Computed values

formula & symmetry & method & result \\
\hline
SrAl$_2$O(BO$_3$)$_2$ & P$\bar{6}$, hexagonal & HSE06 & calculated minimum vertical gap between the valence and conduction bands 6.50 eV \\
BiRuIrTeSe$_2$ & Pc, monoclinic & optB86b-vdW & cell volume per atom 21 Å³ per atom \\